Calculated properties

DFT-PBEsol predicts that a Bi3Ba(3 1 1) slab (Pm-3m, #221) (4.6 Å thick film) has a density of states within about 0.2 eV of the Fermi level of 0.577 states/eV per atom.